Calculated properties

We ran MS0 on RuCo$_{3}$Y$_{2}$Ge$_{4}$ (P$\bar{4}$m2) and found that its average volume per atom is 16.0 Å³ per atom.

When Y$_{2}$O$_{2}$Te (I4/mmm) is calculated with PBEsol, the average volume per atom is 18.6 Å³ per atom.